At the PBE+D3(BJ) level, a sheet of VF4 (P21/c) (1 layer) shows a largest spin moment on one atom of 0.977 μB. At the PBE level, ordered RuGe0.5Si0.5 (P21) shows a shortest distance between two atoms of 2.410 Å. At the PBE+D3(BJ) level, ordered In0.5Ga0.5Se (R3m) shows a hole mass (harmonic mean over directions) of 0.119 m_e, a shear modulus (Hill average) of 16.97 GPa, a Young's modulus (Hill average) of 42.59 GPa, an elastic constant C11 of 75.91 GPa and an elastic constant C12 of 21.76 GPa. At the PBEsol level, CdMgZn2O4 (Amm2) shows a volume of 13 Å³ per atom. According to PBE, O3 Sr1 Ti1 (R3m) has a highest zone-centre vibration of the computed cell of 807.2 cm⁻¹. At the optB88-vdW level, zinc-blende HgTe (110) (11.8-Å-thick slab) shows a calculated smallest direct gap of 0.586 eV. In experiments on bulk HgTe (F-43m), the band gap is 0.0 eV (300 K). At the Stillinger-Weber (force field) level, cubic GaN (110) (4.8-Å-thick slab) shows a surface energy of 2.4 J/m². At the revTPSS level, the (001) surface of rock-salt LiCl (Fm-3m) (10.1 Å film) (remark: doubtful: it includes the strain energy of another functional's geometry) shows a surface energy of 0.1 J/m². At the PBE+D3(BJ) level, a freestanding sheet of ordered W0.5Mo0.5Te2 (Pmn21) (thickness of 2 layers) shows a mean distance to the nearest neighbour of 2.740 Å, a height between the outermost atoms of 10.98 Å and a mean spacing of the layers of 6.822 Å. At the PET-MAD-S 1.6 (machine-learned potential) level, In2GaB2AlAs6 (Cm) shows a shear modulus (Hill average) of 46.53 GPa, a Young's modulus (Hill average) of 115.7 GPa, a highest zone-centre vibration of the computed cell of 619.5 cm⁻¹ and an energy of mixing from In2Ga3AlAs6 and In2B3AlAs6 in the Cm structure of -6.681 meV/atom. According to PBEsol, a neutral Cs monovacancy (V_Cs) in Cs1 F3 Hg1 (P4/mmm) (30-atom supercell at -1.2% equibiaxial strain parallel to (001), pure elements as reservoirs) has a formation energy of 5.0 eV. According to PBEsol, Nb1 Si2 Ti1 (010) (Cmmm) (6.7-Å-thick slab) has a mean distance to the nearest neighbour of 2.573 Å, a distance between the film's outermost nuclei of 4.406 Å and a shortest distance between two atoms of 2.562 Å.